Calculated properties

When a neutral Ti-site vacancy (VTi) in hafnium titanate (HfTiO<sub>4</sub>) in Pmc2<sub>1</sub> (24-atom cell) is calculated with r²SCAN, the average nearest-neighbor outward relaxation at the defect site is 0.368 Å and the largest atomic shift in the host crystal is 1.123 Å.
We ran PBE+D3(BJ) on a neutral Mo-site vacancy (VMo) in TaMoS<sub>3</sub>Se in P3m1 (24-atom cell) and found that its D(E) averaged from about 0.4 eV below to about 0.4 eV above E<sub>F</sub> is 0.533 states/eV per atom.